GaN, vacancy–Sn defect pair (VGa–SnGa), charge -1, spin 1/2, about C1 symmetry, nucleus: Ga with 4 N at 1.92 to 1.95 Å, 1.93 Å from the atom with the most spin; hybrid DFT (HSE06) (remark: the isotropic part lacks core polarization); principal ⁶⁹Ga hyperfine value (smallest in size): -90.8 MHz; principal ⁶⁹Ga hyperfine value (middle in size): -98.6 MHz; principal ⁶⁹Ga hyperfine value (largest in size): -102 MHz
β-Ga₂O₃, Mn replacing Ga (MnGa), charge 0, spin 2, on the Ga site with 6 O at a mean 2.00 Å, about C1 symmetry, nucleus: Ga with 6 O at 1.90 to 2.13 Å, 3.06 Å from the atom with the most spin; hybrid DFT (HSE06) (remark: the isotropic part lacks core polarization); principal ⁶⁹Ga hyperfine value (smallest in size): 7.62 MHz; principal ⁶⁹Ga hyperfine value (middle in size): 8.01 MHz; principal ⁶⁹Ga hyperfine value (largest in size): 9.88 MHz